LAK ΔSCF on r2SCAN geometries run on amorphous In-Ga-Zn oxide (In:Ga:Zn = 4:2:3), In atom (with a share of the trapped electrons; neighbours O at 2.14, 2.15 and 2.24 Å; nearest metal Zn at 2.52 Å; 1.83 Å from the defect) at an O vacancy with one H 2.7 Å away (charge -1; as H on metal; the missing O was bonded to 1 In, 1 Ga and 1 Zn; the metals nearest to the vacant site are Zn at 1.8 Å, In at 1.8 Å, In at 2.8 Å, In at 2.9 Å and Ga at 3.1 Å) (remark: not checked against measurements; a learned potential made the glass; metals trap two of the electrons, and in HSE06 such forms are almost never as stable as charge +1; without the cell's charged background, about 0.2 eV higher per unit of positive charge) finished: In 3d binding energy relative to the average for indium in the defect-free film = -0.54 eV
r2SCAN ΔSCF run on indium gallium oxide (amorphous, 1 In per 2 Ga), In atom (neighbours O at 2.03, 2.11, 2.13, 2.18 and 2.19 Å; nearest metal Ga at 3.18 Å; 2.44 Å from the defect) at an O vacancy (charge +2; the missing O was bonded to 2 In and 2 Ga; nearest metals Ga at 2.3 Å, In at 2.4 Å, Ga at 2.4 Å, In at 2.4 Å and Ga at 3.3 Å) (remark: not checked against measurements; a learned potential made the glass; without the cell's charged background, about 0.2 eV higher per unit of positive charge) finished: In 3d binding energy relative to the average for indium in the defect-free film = 0.10 eV
r2SCAN ΔSCF on HSE06 geometries run on amorphous In₂O₃ with an amorphous HfO₂ overlayer, In atom (bonded to 6 O at 2.09 to 2.21 Å; 3.2 Å from the defect's centre; 2.2 Å into the amorphous In2O3 from the interface) at an In vacancy with added 3 H (charge +2; 3.5 Å into the amorphous In2O3 from the interface) in a stack (remark: atoms' shifts narrowly missed their lab check; one small model of the interface; includes a wider rearrangement of the stack) finished: In 3d core-electron binding energy shift (ΔCEBE), zeroed at the interior average of the amorphous In₂O₃ film without the defect = -0.13 eV
HSE06 ΔSCF on r2SCAN geometries run on indium zinc oxide (amorphous, 1 In per 5 Zn), In atom (with a share of the trapped electrons; neighbours O at 2.15, 2.25 and 2.48 Å; nearest metal Zn at 2.71 Å; 2.31 Å from the defect) at an O vacancy holding one H (charge -1; as H on metal; the missing O was bonded to 2 In and 2 Zn; nearest metals Zn at 1.8 Å, Zn at 2.0 Å, In at 2.3 Å, In at 2.7 Å and Zn at 3.4 Å) (remark: not checked against measurements; a learned potential made the glass; it may ionize in a larger cell; metals trap two of the electrons, and in HSE06 such forms are almost never as stable as charge +1; without the cell's charged background, about 0.2 eV higher per unit of positive charge) finished: In 3d binding energy relative to the average for indium in the defect-free film = -0.84 eV
HSE06 ΔSCF on r2SCAN geometries run on amorphous In-Ga-Zn oxide (In:Ga:Zn = 10:1:1), In atom (neighbours O at 2.09, 2.17, 2.19 and 2.22 Å; H at 1.74 Å; nearest metal In at 3.27 Å; 1.74 Å from the defect) at interstitial H (charge -1; as H on metal; nearest metals In at 1.7 Å, In at 2.0 Å, In at 3.1 Å, In at 3.5 Å and Ga at 3.7 Å) (remark: not checked against measurements; a learned potential made the glass; usually not the lowest form at this charge; without the cell's charged background, about 0.2 eV higher per unit of positive charge) finished: In 3d binding energy relative to the average for indium in the defect-free film = -0.06 eV
PBEsol ΔSCF on HSE06 geometries run on amorphous InGaZnO₄ with an amorphous SiO₂ overlayer, In atom (bonded to 4 O at 1.99 to 2.42 Å and 1 N at 2.17 Å; bonded to the added N; 0.5 Å into the amorphous SiO2 from the interface) at an O vacancy with added N (charge -1; at the interface) in a stack (remark: atoms' shifts narrowly missed their lab check; one small model of the interface; includes a wider rearrangement of the stack) finished: In 3d chemical shift relative to the same atom in the absence of the defect = -0.03 eV, initial-state term of ΔEB(In 3d) relative to the same atom in the defect-free model = 0.06 eV, final-state relaxation contribution to the In 3d BE shift vs. the same atom with no defect = -0.09 eV
r2SCAN ΔSCF run on indium zinc oxide (amorphous, 5 In per 1 Zn), In atom (with a share of the trapped electrons; neighbours O at 2.18, 2.25, 2.28, 2.30 and 2.41 Å; nearest metal In at 3.14 Å; 1.65 Å from the defect) at an O vacancy (charge 0; the missing O was bonded to 3 In; nearest metals In at 1.7 Å, In at 1.8 Å, In at 2.1 Å, In at 3.5 Å and In at 3.8 Å) (remark: not checked against measurements; a learned potential made the glass; it may ionize in a larger cell) finished: In 3d binding energy relative to the average for indium in the defect-free film = -0.02 eV
HSE06 ΔSCF on r2SCAN geometries run on amorphous In-Ga-Zn oxide (In:Ga:Zn = 2:1:2), In atom (neighbours O at 2.07, 2.13, 2.20 and 2.21 Å; H at 1.83 Å; nearest metal Ga at 2.94 Å; 1.83 Å from the defect) at interstitial H (charge -1; as H on metal; nearest metals In at 1.8 Å, In at 2.0 Å, Zn at 2.4 Å, Zn at 2.7 Å and In at 3.2 Å) (remark: not checked against measurements; a learned potential made the glass; usually not the lowest form at this charge; without the cell's charged background, about 0.2 eV higher per unit of positive charge) finished: In 3d binding energy relative to the average for indium in the defect-free film = -0.01 eV
HSE06 ΔSCF on r2SCAN geometries run on amorphous In-Ga oxide (In:Ga = 1:1), In atom (with a share of the trapped electrons; neighbours O at 2.08, 2.10, 2.12 and 2.19 Å; nearest metal In at 3.00 Å; 1.97 Å from the defect) at an O vacancy (charge 0; the missing O was bonded to 3 In and 1 Ga; nearest metals In at 1.6 Å, In at 2.0 Å, Ga at 2.4 Å, In at 2.4 Å and In at 3.7 Å) (remark: not checked against measurements; a learned potential made the glass) finished: In 3d binding energy relative to the average for indium in the defect-free film = -0.09 eV
r2SCAN ΔSCF run on amorphous oxide with a metal composition of In:Ga:Zn = 1:4:1, nearest metal to an H on metal at interstitial H (charge -1) (remark: not checked against measurements; a learned potential made the glass; without the cell's charged background, about 0.2 eV higher per unit of positive charge; some sites include a lasting rearrangement of the glass; most sites probably have a lower form) finished: mean shift in In 3d core-electron binding energy (ΔCEBE) across 6 sites where the atom is indium, measured from that element's average in the defect-free film = -0.17 eV, In 3d XPS binding-energy shift from the element's average in the defect-free film (lowest of 6 sites occupied by In) = -0.51 eV, highest In 3d core-level shift among 6 In sites, relative to the mean In 3d binding energy of the defect-free film = 0.16 eV, In 3d core-level binding energy shift relative to the In average in the defect-free film, averaged over the 3 sites bonded to 4 O and 1 H = -0.21 eV, In 3d core-level binding energy shift relative to the In average in the defect-free film, averaged over the 3 sites bonded to 5 O and 1 H = -0.13 eV, mean shift in Zn 2p core-electron binding energy (ΔCEBE) across 5 sites where the atom is zinc, measured from that element's average in the defect-free film = 0.03 eV
LAK ΔSCF on r2SCAN geometries run on amorphous In-Ga oxide (In:Ga = 2:1), In atom (neighbours O at 2.09, 2.16, 2.16, 2.30 and 2.33 Å; H at 1.80 Å; nearest metal Ga at 3.06 Å; 1.8 Å from the defect) at an O vacancy holding one H (charge -1; as H on metal; the missing O was bonded to 2 In and 2 Ga; nearest metals In at 1.9 Å, Ga at 2.1 Å, In at 2.2 Å, Ga at 2.3 Å and Ga at 3.4 Å) (remark: not checked against measurements; a learned potential made the glass; it may ionize in a larger cell; metals trap two of the electrons, and in HSE06 such forms are almost never as stable as charge +1; includes a lasting rearrangement of the glass; without the cell's charged background, about 0.2 eV higher per unit of positive charge) finished: In 3d binding energy relative to the average for indium in the defect-free film = -0.48 eV
HSE06 ΔSCF on r2SCAN geometries run on amorphous In-Ga-Zn oxide (In:Ga:Zn = 3:1:2), In atom (neighbours O at 2.11, 2.13, 2.16, 2.22, 2.33 and 2.39 Å; nearest metal Ga at 2.90 Å; 3.64 Å from the defect) at an O vacancy (charge +2; the missing O was bonded to 1 In, 2 Ga and 1 Zn; nearest metals Zn at 2.2 Å, Ga at 2.3 Å, Ga at 2.4 Å, In at 2.5 Å and Zn at 3.4 Å) (remark: not checked against measurements; a learned potential made the glass; without the cell's charged background, about 0.2 eV higher per unit of positive charge) finished: In 3d binding energy relative to the average for indium in the defect-free film = 0.15 eV